First-principles data

HSE06 on r²SCAN geometries predicts that a Ga atom (bonded to 4 O; 3.11 Å from the defect) at an O vacancy holding one H (charge +1; as H on metal; the missing O was bonded to 1 In and 2 Zn; nearest metals Zn at 1.8 Å, In at 2.2 Å, Zn at 2.3 Å, In at 2.8 Å and Ga at 3.1 Å) in amorphous InGaZnO₄ quenched at 270 K/ps (remark: such values missed their lab check; a learned potential made the glass; includes a lasting rearrangement of the glass) has a ⁷¹Ga quadrupolar coupling constant C_Q of -21.2 MHz.